Computed values

| compound | symmetry | case | theory | magnetic moment per atom [μ_B/atom] |
|---|---|---|---|---|
| Li2VO3 | Cc | spins alternating (100) planes | GGA-PBE | 0.00 |
| CoNi<sub>3</sub>O<sub>4</sub> | Cmmm | +1% axial strain in the [001] direction | AM05 | 0.85 |
| BaCaRu<sub>2</sub>O<sub>6</sub> | P4/mmm | - | DFT-LDA | 0.20 |
| Rb2MnTe2 | Ibam | at 2 GPa | PBEsol+U | 1.00 |